{"formula": "SrCo2V2O8", "sg": "#110", "xc": "r2SCAN+U", "bulk modulus [GPa]": 94}
{"formula": "P4O6", "sg": "#11", "xc": "an optimally tuned hybrid (PBE-based)", "computed smallest vertical gap minus fundamental gap at the optimally tuned hybrid level [eV]": 0.06, "tuned percentage of short-range HF exchange [%]": 47.4, "spatial spread of the Wannier orbital on which the hybrid functional is tuned [Å²]": 5.76}
{"formula": "Y3Pd2In3", "sg": "P-62m", "xc": "r²SCAN", "bulk modulus [GPa]": 80}
{"formula": "LuOs3B2", "sg": "#191", "xc": "GGA-PBEsol", "D_calc [g/cm3]": 16.40, "decomposition energy (negative if stable) [meV per atom]": 115, "density of states at the Fermi level [per eV per atom]": 0.44}
{"formula": "Sm3NbO7", "sg": "Cmcm", "xc": "HSE", "remark": "4f levels left out", "computed direct gap E_g^dir [eV]": 4.32, "computed electronic band gap E_g with SOC included [eV]": 4.27}
{"formula": "(10-1) Ce2Zn surface", "sg": "#15", "xc": "RPBE", "DFT (RPBE) adsorption energy for H* [eV]": -0.34}
{"formula": "Ti5TaC3", "sg": "C2/m", "xc": "r²SCAN", "remark": "48% if the elements aren't told apart", "area fraction of the dominant facet family in the Wulff shape [%]": 25}
{"formula": "LaY7Pd40Sn8", "sg": "#139", "xc": "r²SCAN", "cell volume per atom [Å³ per atom]": 18}
{"formula": "Al2S3", "sg": "#167", "xc": "DD-r2SCANH", "computed band gap [eV]": 3.8, "experiment": "Al2S3 (α, P61): band gap = 4.1 eV (300 K)"}
{"formula": "(101) LiNiSbO4 surface", "sg": "#74", "xc": "the study of adsorption in HSE06 (starting from r2SCAN's structures)", "OH adsorption energy (HSE06) [eV]": 0.21}
{"formula": "Ba7TiN6", "sg": "#60", "xc": "HSE", "computed band gap [eV]": 2.1}
{"formula": "Hf10In3Sb3", "sg": "#189", "xc": "r2SCAN+rVV10", "bulk modulus [GPa]": 124}
{"formula": "(101) BiScS2 surface", "sg": "#11", "xc": "r2SCAN+rVV10", "work function [eV]": 4.7}
{"formula": "Ca3Ga2Sn2", "sg": "#71", "xc": "r²SCAN", "computed band gap [eV]": 0.0}
{"formula": "Ni2BiS", "sg": "Pmma", "case": "neutral S vacancy, S-rich", "xc": "r²SCAN", "E_form [eV]": 1.9}
{"formula": "Hf11N12", "sg": "P-1", "case": "neutral N vacancy", "xc": "r²SCAN", "M_tot(with vacancy) − M_tot(pristine) [μ_B]": 0.00}